First-principles data

an N dangling bond (backed by three Ga) near the interface of Si₃N₄ on GaN(11̄00) (GaN side of interface 2, d = 1.1 Å) was studied in HSE06 (remark: one site in one model; this method missed its lab check), where its isotropic N-14 hyperfine coupling of the atom with the most spin (charge state 0) equals 35.5 MHz.